compound	case	method	remark	result
bare Pnma-NiSi(010) (shortest cell edge along b)	surface Si atom (bonded to 4 Ni and Si, and to Si of the adsorbate; 0.1 Å above the adsorbate-free surface's top heavy atom; one of 2 alike) beside reacted SiI4 (split into I2Si (on Ni and Si) and 2 × I (on Ni and Si)), surface coverage 0.89 nm⁻²	PBEsol ΔSCF on r2SCAN+rVV10 geometries	its lab check passed, but had no case like this; the thin slab distorts; the surface is metastable, as it has a lower form; other products may be lower	Si 2p3/2 core-level binding energy relative to EF (calibrated against one experimental peak) 99.27 eV; XPS chemical shift of Si 2p3/2 from the substrate component -0.50 eV
α-cristobalite SiO2(101) with a surface OCH3 density of 4.9 nm⁻²	surface Si atom (bonded to 4 O; 2.3 Å below the surface's top heavy atom; one of 4 alike)	r2SCAN ΔSCF on r2SCAN+rVV10 geometries	its lab check passed, but had no case like this	Si 2p3/2 ionization potential (IP, relative to vacuum, aligned to one experimental line) 107.43 eV; XPS chemical shift of Si 2p3/2 from the substrate component -0.18 eV; Si 2p3/2 initial-state shift vs. the substrate line -0.20 eV; relaxation contribution to the Si 2p3/2 chemical shift with respect to the substrate peak 0.02 eV
amorphous InGaZnO4 with 6.9 OH per nm²	Si atom (in Cl5Si2; bonded to 2 Cl and Si, and to O of the surface) of reacted Si2Cl6 (split into Cl5Si2 (on O) and Cl (on Ga)), coverage 0.86 per nm²	HSE06 ΔSCF on r2SCAN+rVV10 geometries	its lab check passed, but had no case like this; one small patch, and a learned potential made the glass; the surface is metastable, as it has a lower form; other products may be lower	Si 2p3/2 BE (vs. E_vac of the adsorbate-free surface, one-point calibration to experiment) 107.58 eV
dimerized Si(100) (2×1) fully covered by OH/H pairs, one per dimer, with the OH groups in line along one side of the row	surface Si atom (bonded to 3 Si, and to Ru of the adsorbate; 3.0 Å below the adsorbate-free surface's top heavy atom) beside reacted RuO4 (split into O2Ru (on Si) and 2 × O (on Si)), surface coverage 0.85 nm⁻²	PBEsol ΔSCF on r2SCAN+rVV10 geometries	its lab check passed, but had no case like this; other products may be lower	Si 2p3/2 BE (vs. E_vac of the adsorbate-free surface, one-point calibration to experiment) 103.04 eV; XPS chemical shift of Si 2p3/2 from the substrate component -0.67 eV
bare CoSi2(111), ending in a Si-Co-Si trilayer	surface Si atom (bonded to 3 Co and 2 Si, and to O of the adsorbate; 0.1 Å above the adsorbate-free surface's top heavy atom) beside intact adsorbed hexafluoroacetylacetone (enol), coverage 0.91 per nm²	r2SCAN ΔSCF on r2SCAN+rVV10 geometries	its lab check passed, but had no case like this	Si 2p3/2 core-level binding energy relative to EF (calibrated against one experimental peak) 99.80 eV; XPS chemical shift of Si 2p3/2 from the substrate component 0.41 eV; Si 2p3/2 initial-state shift vs. the substrate line 0.31 eV; relaxation contribution to the Si 2p3/2 chemical shift with respect to the substrate peak 0.10 eV
hydrogen-passivated Si0.5Ge0.5(100)-2×1 surface (one H on each dimer atom)	surface Si atom (bonded to 3 Ge, and to Hf of the adsorbate; level with the adsorbate-free surface's top heavy atom) beside the adsorbed product of the step Si-H* + HfCl4 → Si-HfCl3* + HCl, surface coverage 0.82 nm⁻²	HSE06 ΔSCF on r2SCAN+rVV10 geometries	its lab check passed, but had no case like this; one random arrangement of the alloy; the product may have lower forms	Si 2p3/2 BE (vs. E_vac of the adsorbate-free surface, one-point calibration to experiment) 103.74 eV; XPS chemical shift of Si 2p3/2 from the substrate component -0.26 eV
uncovered (0001) face of ruthenium	Si atom (in C3H9Si; bonded to 3 C, and to 3 Ru of the surface) of reacted SiMe3Cl (split into C3H9Si (on Ru) and Cl (on Ru)), surface coverage 0.99 nm⁻²	r2SCAN ΔSCF on r2SCAN+rVV10 geometries	its lab check passed, but had no case like this; other products may be lower	Si 2p3/2 core-level binding energy relative to EF (calibrated against one experimental peak) 99.66 eV
β-Si3N4 (0001) facet functionalized with NH2 at 6.0/nm² and NH at 6.0/nm²	surface Si atom (bonded to 3 N, and to F of the adsorbate; 1.5 Å below the adsorbate-free surface's top heavy atom) beside reacted MoF6 (split into F5H2MoN (with NH2 from the slab, with no bond to the surface) and F (on Si)), surface coverage 0.67 nm⁻²	PBEsol ΔSCF on r2SCAN+rVV10 geometries	its lab check passed, but had no case like this; other products may be lower	Si 2p3/2 BE (vs. E_vac of the adsorbate-free surface, one-point calibration to experiment) 105.13 eV; XPS chemical shift of Si 2p3/2 from the substrate component 0.58 eV
bare TiN(100)	Si atom (in Cl2HSi; bonded to H and 2 Cl, and to Ti of the surface) of reacted SiHCl3 (split into Cl2HSi (on Ti) and Cl (on Ti)), coverage 0.86 per nm²	PBEsol ΔSCF on r2SCAN+rVV10 geometries	its lab check passed, but had no case like this; other products may be lower	Si 2p3/2 core-level binding energy relative to EF (calibrated against one experimental peak) 101.14 eV
amorphous Al2O3 with 7.2 F per nm²	Si atom (bonded to 3 H and N) of intact adsorbed SiH3(NiPr2), coverage 0.90 per nm²	PBEsol ΔSCF on r2SCAN+rVV10 geometries	its lab check passed, but had no case like this; one small patch, and a learned potential made the glass; the surface is metastable, as it has a lower form; a bond of the surface opens	Si 2p3/2 BE (vs. E_vac of the adsorbate-free surface, one-point calibration to experiment) 107.69 eV
bare C54-TiSi2(001)	Si atom (bonded to 2 N and 2 C) of intact adsorbed SiMe2(NMe2)2, coverage 0.64 per nm²	PBEsol ΔSCF on r2SCAN+rVV10 geometries	its lab check passed, but had no case like this; the thin slab distorts; the surface is metastable, as it has a lower form; the hole is probably overscreened in this small cell	Si 2p3/2 core-level binding energy relative to EF (calibrated against one experimental peak) 102.03 eV; XPS chemical shift of Si 2p3/2 from the substrate component 2.87 eV
uncovered (0001) face of cobalt	Si atom (in SiH; bonded to H, and to 3 Co of the surface) of reacted SiH2I2 (split into SiH (on Co), H (on Co) and 2 × I (on Co)), surface coverage 1.19 nm⁻²	RPBE ΔSCF on r2SCAN+rVV10 geometries	its lab check passed, but had no case like this; other products may be lower	Si 2p3/2 core-level binding energy relative to EF (calibrated against one experimental peak) 99.00 eV